DFT results

crystal & system & functional & remark & energy of the conduction valley at 0.33 of the way from Γ to Z relative to the band edge (undoped host) [eV] & change on doping in the energy of the conduction valley at 0.33 of the way from Γ to Z relative to the band edge [eV] \\
\hline
P-4m2 phase of Si3Ge with lead substituted for 3.12% of its germanium atoms (3.8×10²⁰ dopants per cm³) & atomically ordered alloy, neutral dopants on a regular lattice, r2SCAN cell of the dopant-free crystal, SOC off & r2SCAN meta-GGA & not checked against measurements & 0.189 & 0.022 \\